Calculated properties

With DFT-r2SCAN, we obtain for Ta$_{3}$Pd in P4/nmm, #129 a mass density of 15.68 g/cm³, a cohesive energy (E$_{coh}$) of 7.19 eV per atom and a DOS(E$_{F}$) of 0.988 per eV per atom.
With DFT-r2SCAN, we obtain for Mg5PtV12O36 in P-1 a mass density of 4.10 g/cm³, a decomposition energy (negative if stable) of 24 meV per atom and a cohesive energy (E$_{coh}$) of 5.74 eV per atom.
With rev-vdW-DF2, we obtain for Ga$_{6}$SnO$_{10}$F$_{2}$ in C2/m, #12 a mass density of 5.56 g/cm³ and a decomposition energy (negative if stable) of 29 meV per atom.
Calculations on Mg$_{2}$SnTe$_{2}$I$_{2}$ in P$\bar{3}$m1, #164 with r²SCAN+rVV10 yield a mass density of 5.06 g/cm³ and a cohesive energy (E$_{coh}$) of 3.00 eV per atom.
Calculations on CsAgHfTe$_{3}$ in Cmcm, #63 with DFT-r2SCAN yield a mass density of 6.54 g/cm³, a decomposition energy (negative if stable) of 49 meV per atom and a cohesive energy (E$_{coh}$) of 3.69 eV per atom.
With DFT-PBEsol, we obtain for KBa$_{3}$Ir$_{2}$Ta$_{2}$O$_{12}$ in Pn$\bar{3}$m, #224 a mass density of 8.98 g/cm³, a decomposition energy (negative if stable) of 15 meV per atom and a DOS(E$_{F}$) of 0.44 per eV per atom.
Calculations on PrPd2Ga2 intermetallic in No. 129 with DFT-r2SCAN yield a mass density of 8.52 g/cm³, a decomposition energy (negative if stable) of -11 meV per atom and a DOS(E$_{F}$) of 0.61 per eV per atom.
With DFT-r2SCAN, we obtain for La$_{2}$NF in R$\bar{3}$m, #166 a mass density of 7.05 g/cm³, a decomposition energy (negative if stable) of 60 meV per atom, a cohesive energy (E$_{coh}$) of 5.65 eV per atom and a DOS(E$_{F}$) of 0.31 per eV per atom.
With DFT-r2SCAN, we obtain for CuCdGaS$_{3}$ in I$\bar{4}$2d, #122 a mass density of 4.58 g/cm³, a decomposition energy (negative if stable) of 24 meV per atom and a cohesive energy (E$_{coh}$) of 3.50 eV per atom.
With r²SCAN+U, we obtain for CaMoO$_{3}$ in Pnma, #62 a mass density of 5.10 g/cm³ and a decomposition energy (negative if stable) of 6 meV per atom. Measurements on CaMoO3 (Pnma) find a density of 5.171 g/cm³ (perovskite type, X-ray cell volume).
With DFT-r2SCAN, we obtain for Zn$_{2}$Si$_{5}$O$_{12}$ in P2, #3 a mass density of 3.02 g/cm³, a decomposition energy (negative if stable) of 56 meV per atom and a cohesive energy (E$_{coh}$) of 5.86 eV per atom.
With DFT-r2SCAN, we obtain for NiIrGe2 in P21/m a mass density of 11.23 g/cm³, a decomposition energy (negative if stable) of 15 meV per atom, a cohesive energy (E$_{coh}$) of 5.21 eV per atom and a DOS(E$_{F}$) of 0.21 per eV per atom.